Computed values

compound	space group	theory	result	experiment
KHf3P4	R-3m	r2SCAN	net magnetic moment 0.00 μB per atom	-
Hf2MgRh2Ru	No. 123	PBEsol	net magnetic moment 0.00 μB per atom	-
C2NbSc	No. 166	r2SCAN	mean ε2 of the transitions between bands from 800 to 2500 nm 27.4; mean absorption of a small sphere in water from 700 to 1350 nm 6.1 μm² per μm³; mean absorption of a small sphere in water from 400 to 700 nm 16.7 μm² per μm³	-
F4MgSr	No. 36	r2SCAN	density 3.91 g/cm³; energy above competing phases 19 meV/atom	F4MgSr (Cmcm): density = 3.9 g/cm³ (X-ray density, X-ray powder diffraction)
AcAgBi2	No. 129	r2SCAN	phonon-limited resistivity at 300 K along the best direction 26.46 μΩ cm; ratio of the highest to the lowest resistivity by direction 15.89; phonon-limited resistivity at 77 K by Ziman's formula in r2SCAN 9.04 μΩ cm; rise of the phonon-limited resistivity with temperature at 300 K in r2SCAN 0.34 % per K; Drude lifetime of the electrons at 300 K in r2SCAN 6.1 fs; plasma energy in r2SCAN 4.57 eV	-
Cu3RbS2	No. 12	HSE06	formation energy -0.60 eV per atom	-
cubic perovskite CdF3Tl	-	rev-vdW-DF2	volume 17.5 Å³ per atom	-
AsCe2NO	No. 119	r2SCAN	net magnetic moment 0.00 μB per atom	-